Simulation summary

crystal	space group	system	method	remark	result
amorphous InGaZnO4 surface at a coverage of 6.9 OH per nm²	-	Cl atom (bonded to Zn; accepting 2 H bonds from O) of intact adsorbed ZnCl2, at a coverage of 0.86/nm²	r²SCAN ΔSCF on r²SCAN+rVV10 geometries	not checked against measurements; one small patch, and a learned potential made the glass; the surface is metastable, as it has a lower form; a bond of the surface opens	ΔEB(Cl 2p3/2) relative to Zn-bonded Cl in ZnCl2 gas -2.40 eV; initial-state part of BE(Cl 2p3/2) − BE(2p3/2 of Zn-bonded Cl in ZnCl2 gas) -0.99 eV; electronic relaxation part of the chlorine 2p3/2 XPS shift, referenced to Cl attached to Zn in ZnCl2 vapour -1.41 eV
reaction Ru(chd)(CO)2* → Ru(chd)(CO)* + CO* on Ru(0001)	-	chd: 1,3-cyclohexadiene	rev-vdW-DF2	-	Ru-C bond length in the transition state (breaking bond) 2.22 Å; imaginary frequency of the transition state (magnitude, rigid slab) 38 cm⁻¹; net adsorbate charge at the transition state from Bader analysis -0.42 e; zero-point energy correction to the forward activation energy -0.03 eV
Al(CH3CH(CH2)CH3)2I adsorbed on Al-terminated Al3Ta(110)	-	-	detailed balance with unit sticking on rev-vdW-DF2	this method missed its lab check on binding energies; some starts fell apart, so it may be short-lived	common logarithm of the desorption rate coefficient k_des in s⁻¹ at 200 °C 1.6; common logarithm of the desorption rate coefficient k_des in s⁻¹ at 300 °C 4.6; common logarithm of the desorption rate coefficient k_des in s⁻¹ at 400 °C 6.7
extra Mo atom in fluorosilicate glass (SiOF) with 7% F	-	Fermi level in the centre of the gap	PBEsol on r²SCAN geometries	not checked against measurements; the glass is a bond-switching model	q of the most stable charge state 1 e
pristine C54-TiSi2(001)	-	reaction Hf(NMe2)4 → C8H23HfN4* + H* (by C-H scission; Hf(NMe2)4 = tetrakis(dimethylamido)hafnium) at a full inhibitor layer of trimethoxy(propyl)silane (bound by Si(nPr)(OMe)3 → SiC5H13O2* + CH3O*; 1.3 per nm²), 10 Pa gas pressure, 1.57 nm² cell	transition-state theory on r²SCAN+rVV10	not checked against measurements; an unconfirmed saddle; assumes that the H is carried off; the slab has a lower form; with estimated vibrations	log10 of the site-normalised net rate (s⁻¹) at 150 °C, parallel reactions not considered -8.9; log10 of the site-normalised net rate (s⁻¹) at 250 °C, parallel reactions not considered -8.6; log10 of the site-normalised net rate (s⁻¹) at 350 °C, parallel reactions not considered -8.3
a-HfSiO4	-	reaction Hf-O + H2 → Hf-H + H-O of one molecule with one Hf-O bond, at a typical 2.06 Å bond making Hf–O–Hf angles of 111° and 115°, target Hf bonded to 6 O, leaving O to 3 Hf	PBE0-D3(BJ) on r²SCAN+rVV10 geometries	the same calculation in r2SCAN+rVV10 missed its lab check on reaction energies; a learned potential made the glass; other bonds change too; the search is unsure in glasses with a metal; the attacked bond doesn't fully break	ΔEr with respect to the isolated gas molecule and the empty glass host (exothermic if < 0) 1.14 eV
3C-SiC	-	Si monovacancy paired with O on the C site, 3C polytype, charge 0, spin 1, about C3v symmetry, nucleus: O with 3 Si at 1.83 Å, part of the defect, 3.46 Å from the atom with the most spin	HSE06	-	smallest-magnitude principal value of the ¹⁷O hyperfine tensor 4.46 MHz; ¹⁷O principal hyperfine coupling constant (middle by magnitude) 4.46 MHz; largest-magnitude principal value of the ¹⁷O hyperfine tensor 4.66 MHz; core correction A1c to the ¹⁷O Fermi-contact hyperfine coupling 0.13 MHz
diamond-cubic Ge	Fd-3m	interstitial F next to interstitial H, at the measured lattice, charge 0, atom: Ge with 1 H at 1.82 Å, 1 F at 1.90 Å and 3 Ge at 2.44 to 2.45 Å, 1.8 Å from the defect	r²SCAN	-	ground-state partial charge on germanium from Bader analysis 0.49 e; change in Ge Bader charge relative to the perfect crystal 0.49 e
AlMe2(OiPr) adsorbed on bare Cu(111)	-	molecularly adsorbed at 0.67 per nm²	r²SCAN+rVV10	this method missed its lab check; counts from the monomer, though the vapour can be largely dimers	ΔE_ads (negative means binding) -1.56 eV
Ni	Fm-3m	foreign Cd atom on the (100) crystal face, unreconstructed vicinal (9 -1 1) surface, steps along [011], terrace width 11.0 Å, one Cd per 7.3 Å of step length, Cd substituting for a step-edge Ni atom	PBEsol	converged only to about 0.04 eV	work function change relative to the clean surface -0.26 eV
reaction Ru(tmm)(CO)3* → Ru(CO)3* + tmm* on Al-terminated RuAl(100)	-	tmm: trimethylenemethane	harmonic transition-state theory on optB88-vdW//rev-vdW-DF2	the same calculation in rev-vdW-DF2 missed its lab check on barriers; DFT didn't follow the whole path	lg(k_fwd/s⁻¹) at 200 °C 10.1; lg(k_fwd/s⁻¹) at 300 °C 10.6; lg(k_fwd/s⁻¹) at 400 °C 11.0; log10 kb (s⁻¹ per site, unit coverages) at 300 °C -14.0; log10 of the reactive sticking probability at 300 °C 0.0
wurtzite GaN	P63mc	B on Ga's site next to B on Ga's site, charge +1, spin 1/2, about C1 symmetry, nucleus: Ga with 4 N at 1.94 to 2.00 Å, 3.26 Å from the atom with the most spin	r²SCAN on HSE06 geometries	the isotropic part lacks core polarization; in a test radical the isotropic part was over 25% off the all-electron value	gallium-69 contact hyperfine constant -11.4 MHz; b(⁶⁹Ga) (axial hf term, A∥ = a + 2b) 0.71 MHz
HfZrO4	Pc	Ga on the Hf site, polar orthorhombic phase, Hf and Zr in alternate (001) planes, charge +1, spin 1, about C1 symmetry, nucleus: O with 1 Ga at 2.01 Å, 1 Zr at 2.35 Å and 1 Hf at 2.47 Å, with the most spin	DD-PBE0 on HSE06 geometries	a lower, rearranged state exists	¹⁷O Fermi contact term -25.0 MHz; ¹⁷O axial hyperfine parameter b with A∥ = a + 2b -63.5 MHz; eQV_zz/h at the ¹⁷O nucleus -13.4 MHz; spin-up minus spin-down electron count in the atom's Voronoi cell 0.876 electrons
La-doped monoclinic HfO2 (P21/c) with La on 18.8% of cation sites and charge-compensating vacancies on 4.69% of O sites	-	stress-free, Hf26La6O61 SQS supercell, one configuration	r²SCAN	not checked against measurements; the polar phase is strongly distorted	energy relative to the polar orthorhombic Pca2_1 phase 0.8 meV per formula unit
gas-phase dissociation TiCp(OMe)3 → Ti(OMe)3 + Cp	-	-	B2GP-PLYP-D3(BJ)//ωB97X-D3(BJ)	not checked against measurements	bond dissociation energy at 0 K 3.20 eV
gaseous Nb(NtBu)(OH)	-	name: (tert-butylimido)(hydroxo)niobium	ωB97M-V//ωB97X-D3(BJ)	not checked against measurements; a ground state's spin is unsure	vertical ionization energy 6.52 eV; adiabatic ionization energy (AIE) 6.27 eV; VEA 0.75 eV; AEA 0.87 eV; vertical electron detachment energy of the anion 1.13 eV
wurtzite Ga0.75Sc0.25N with 8.33% Al on the cation sublattice	-	stress-free, Ga32Sc12Al4N48 SQS supercell, one configuration	PBEsol	not checked against measurements	ε⊥^S (static, E ⊥ c) 10.82; κ33 (static, fixed strain) 13.15
gas-phase dissociative ionization e⁻ + BH2(NEt2) → BH(NEt2)⁺ + H + 2 e⁻	-	-	ωB97M-V//ωB97X-D3(BJ)	not checked against measurements	thermochemical reaction threshold ΔE(0 K) 10.49 eV
initially bare Al(111), after adsorbing 14.5 H per nm²	-	0.83 nm² cell	r²SCAN+rVV10	a rebuilt layer, which a real surface needn't reach	pre-modification mean Bader charge of surface Al that becomes bonded to 2 added H 0.01 e; average Bader charge on surface Al atoms with 2 added H, after surface modification 0.87 e; mean d(Al–Al) of intact back bonds, pre-modification, surface Al receiving 2 added H 2.835 Å; mean Al–Al back-bond length after modification, intact back bonds of surface Al bonded to 2 added H 2.860 Å
electron-impact ion-pair formation from gas-phase Ca(O2CH) giving Ca⁺ + O2CH⁻	-	-	PBE0-D3(BJ)//ωB97X-D3(BJ)	not checked against measurements	thermochemical reaction threshold ΔE(0 K) 7.35 eV
As2Se3	C2/m	B on the As site, 4i Wyckoff site, 6 Se neighbours, mean distance 2.69 Å, chemical potentials set to the elemental phases	r²SCAN+rVV10 with HSE06 band edges	not checked against measurements	formation energy for EF in the middle of the band gap 0.61 eV; q minimizing the formation energy E_f(q) at EF = Eg/2 above the VBM 0.00 e
amorphous InZnO_x (In/Zn = 1/1)	-	O atom (bonded to 3 In; 2.98 Å from the defect) at an O vacancy holding one H (charge -1; as H on metal; the missing O was bonded to 4 In; nearest metals In at 1.9 Å, In at 2.1 Å, In at 2.3 Å, In at 2.6 Å and Zn at 3.1 Å)	HSE06 on r²SCAN geometries	such values missed their lab check; a learned potential made the glass; it may ionize in a larger cell; metals trap two of the electrons, and in HSE06 such forms are almost never as stable as charge +1	¹⁷O QCC (C_Q) -3.68 MHz
clean (111) surface of iridium	-	surface Ir atom (bonded to H and 9 Ir, and to Si of the adsorbate; 0.1 Å above the adsorbate-free surface's top heavy atom; one of 3 alike) beside reacted SiH3(NEt2) (split into C4H10NSi (on Ir) and 3 × H (on Ir)), at a coverage of 0.98/nm²	r²SCAN on r²SCAN+rVV10 geometries	other products may be lower	Bader effective charge of iridium in the ground state -0.47 e; Bader charge on Ir in the core-hole state, including the charge of the hole -0.56 e; peak-to-peak variation of the initial-state iridium 4f7/2 shift among like atoms 0.18 eV
O3 adsorbed on α-cristobalite SiO2(101) with 4.9 F per nm²	-	coverage 0.61 per nm², intact	RPBE-D3//r²SCAN+rVV10	not checked against measurements	ΔE_ads (negative means binding) -0.15 eV
HMe-amd adsorbed on Al/Rh-terminated RhAl(110)	-	HMe-amd: N,N'-dimethylacetamidine	rev-vdW-DF2	-	nearest-neighbour N_ads–Al_surf distance 1.91 Å; nearest-neighbour N_ads–Rh_surf distance 2.41 Å; nearest-neighbour C_ads–Rh_surf distance 2.11 Å; longest intra-adsorbate C-N bond length 1.55 Å; d(C–C) in the adsorbate 1.53 Å
gas-phase dissociative electron attachment e⁻ + tBuCl → CH3CClCH3⁻ + CH3	-	parent molecule: tert-butyl chloride	B2GP-PLYP-D3(BJ)//ωB97X-D3(BJ)	not checked against measurements	thermochemical reaction threshold ΔE(0 K) 3.13 eV
a free-standing (011) film of 8 cation layers cut from monoclinic (P21/c) HfO2	-	at -3% biaxial strain, bare	r²SCAN+rVV10	not checked against measurements	mean bond distance from surface O to its 2 nearest-neighbor cations 1.98 Å; mean net Bader charge of surface O coordinated to 2 metal atoms -1.24 e; mean bond distance from surface O to its 3 nearest-neighbor cations 2.10 Å; mean net Bader charge of surface O coordinated to 3 metal atoms -1.31 e
an O vacancy near the interface of Al2O3 on 4H-SiC(0001)	-	2.9 Å into the amorphous Al2O3 from interface 1, the Si face, (0001), of 4H-SiC against Al2O3, at a site bonded to 3 Al, Fermi level at the VBM of 4H-SiC, against O2 molecules	HSE06	one site in one model; not checked against measurements	formation energy (q = +1) 5.22 eV; formation energy (q = 0) 6.12 eV
gaseous Nb(NtBu)(OH)⁻	-	quartet, anion of: (tert-butylimido)(hydroxo)niobium	ωB97X-D3(BJ)	a ground state's spin is unsure	Hirshfeld charge on Nb 0.03 e; net Hirshfeld charge on the t-butylimido ligand -0.65 e; Hirshfeld charge on the hydroxyl group -0.37 e; Hirshfeld spin on Nb 2.94; Hirshfeld spin population of the tert-butylimido group 0.03; Hirshfeld spin density on the hydroxide ligand 0.04
gaseous Ru(OMe)3⁻	-	triplet, anion of: trimethoxoruthenium	ωB97X-D3(BJ)	a ground state's spin is unsure	E_ZPE 3.336 eV
a Si dangling bond (backed by two Ge and one Si) near the interface of HfO2/SiO2 on Si0.75Ge0.25(001) strained to Si	-	0.6 Å into the Si0.75Ge0.25 from interface 4, the lower (001) face of Si0.75Ge0.25 against SiO2, total charge 0, reaction: Si-H + NH3 → Si-NH2 + H2	RPBE + transition-state theory with a kT/h prefactor	one path at one site in one model; the bonds that change differ from those named; an end point may not be fully relaxed; more than one step, with one saddle converged; not checked against measurements	log10 kf (kf in s⁻¹, ZPE-corrected) at 125 °C 2.8; log10 kf (kf in s⁻¹, ZPE-corrected) at 400 °C 7.2
gaseous Mn(EtCp)	-	name: (ethylcyclopentadienyl)manganese	binary-encounter-Bethe (BEB) theory on Hartree-Fock orbitals with an ωB97M-V threshold	not checked against measurements; Hartree-Fock's electronic state may differ from DFT's	maximum total electron-impact ionization cross section 19.5 Å²; peak position of the electron-impact ionization cross section 72 eV